Computed values

| compound | case | method | remark | result |
|---|---|---|---|---|
| RuAl(110), Al/Ru-terminated: cyclo[C(CH2CH3)CH2CH2CH2CH2]* → cyclo[C(CH2CH3)CH2CH2CH2CH]* + H* | - | harmonic transition-state theory on optB88-vdW//rev-vdW-DF2 | the same calculation in rev-vdW-DF2 missed its lab check on barriers | log10 of the reverse reaction rate per site in s⁻¹ at unit coverages and 300 °C 6.4 |
| CH3CH2OH* dissociation to CH2CH2OH* + H* on CH3/Ru(0001) with 5.9 CH3 species/nm² | periodic surface cell of 1.02 square nanometres | harmonic transition-state theory on RPBE//rev-vdW-DF2 | - | log10 of the reverse reaction rate per site in s⁻¹ at unit coverages and 300 °C 5.2; decadic logarithm of the reactive sticking coefficient at 300 °C in the absence of blocking by the layer -17.5 |